DFT results

crystal  space group  case  theory  result
Sn3GeO8  Immm  Ni on Ge's site  r2SCAN, against HSE06's band edges  defect's acceptor level, above the valence-band top 1.75 eV; defect's deepest level, from the nearer band edge 1.13 eV
Ag2ZnIn2S5  Cm  Ge on S's site  r2SCAN, against HSE06's band edges  defect's acceptor level, above the valence-band top 1.17 eV; defect's deepest level, from the nearer band edge 0.07 eV
alpha-Si3N4  P31c  Be on Si's site  r2SCAN, against HSE06's band edges  defect's acceptor level, above the valence-band top 0.98 eV; defect's deepest level, from the nearer band edge 1.85 eV; peak of the defect's emission 3.63 eV; defect's classical barrier to capture 5.06 eV
ordered Ga₀.₅Al₀.₅Sb  No. 160  gallium-site vanadium  r2SCAN, against HSE06's band edges  defect's acceptor level, above the valence-band top 0.87 eV; defect's deepest level, from the nearer band edge 0.12 eV